First-principles data

t-Hf<sub>0.5</sub>Zr<sub>0.5</sub>O<sub>2</sub>:Ga (P42/nmc) with 12.5% Ga on the cation sublattice and 3.12% charge-compensating V_O on the O sublattice, 0 GPa, Hf<sub>14</sub>Zr<sub>14</sub>Ga<sub>4</sub>O<sub>62</sub> quasirandom supercell, single configuration by DFT-HSE06 (remark: not checked against measurements; the tetragonal cell is distorted, and is tetragonal only on average) → mean optical dielectric constant 4.45
polar orthorhombic (Pca2_1) ZrO<sub>2</sub>, La on 6.25% of cation sites, Gd on 6.25% of cation sites, compensating O vacancies on 3.12% of O sites, 0 GPa, Zr<sub>28</sub>La<sub>2</sub>Gd<sub>2</sub>O<sub>62</sub> quasirandom supercell, single configuration by DFT-r2SCAN (remark: not checked against measurements; the polar phase is strongly distorted) → mean optical dielectric constant 4.90
Pca2₁ HfO<sub>2</sub> with 18.8% La on cation sites, compensated by vacancies on 4.69% of O sites, 0 GPa, Hf<sub>26</sub>La<sub>6</sub>O<sub>61</sub> quasirandom supercell, single configuration by DFT-PBEsol (remark: not checked against measurements; the polar phase is strongly distorted) → mean optical dielectric constant 5.02
P42/nmc tetragonal HfO<sub>2</sub>:(Ta,N), Ta on 12.5% of cation sites, N on 6.25% of anion sites, 0 GPa, Hf<sub>28</sub>Ta<sub>4</sub>O<sub>60</sub>N<sub>4</sub> quasirandom supercell, single configuration by DFT-r2SCAN (remark: not checked against measurements; the tetragonal cell is distorted, and is tetragonal only on average) → mean optical dielectric constant 4.97
t-ZrO<sub>2</sub>:Sr (P42/nmc) with 3.12% Sr on the cation sublattice and 1.56% charge-compensating V_O on the O sublattice, in-plane lattice fixed to the polar phase's (111) plane at -2% biaxial strain, most stable orientation of this phase, one Zr<sub>31</sub>SrO<sub>63</sub> special quasirandom structure by r2SCAN+rVV10 (remark: not checked against measurements) → mean optical dielectric constant 5.01
P42/nmc tetragonal ZrO<sub>2</sub> containing 9.38% silicon on the metal sites, 0 GPa, Zr<sub>29</sub>Si<sub>3</sub>O<sub>64</sub> quasirandom supercell, single configuration by DFT-r2SCAN (remark: not checked against measurements; the tetragonal cell is distorted, and is tetragonal only on average; the cell is held, and may deform if free) → mean optical dielectric constant 4.88
monoclinic HfO<sub>2</sub>, space group P21/c, doped with calcium (3.12% of cation sites) and containing 1.56% compensating oxygen vacancies, 0 GPa, Hf<sub>31</sub>CaO<sub>63</sub> quasirandom supercell, single configuration by DFT-HSE06 (remark: not checked against measurements) → mean optical dielectric constant 4.21
t-HfO<sub>2</sub>:Dy (P42/nmc) with 12.5% Dy on the cation sublattice and 3.12% charge-compensating V_O on the O sublattice, 0 GPa, Hf<sub>28</sub>Dy<sub>4</sub>O<sub>62</sub> quasirandom supercell, single configuration by DFT-HSE06 (remark: not checked against measurements; the tetragonal cell is distorted, and is tetragonal only on average; the cell is held, and may deform if free) → mean optical dielectric constant 4.35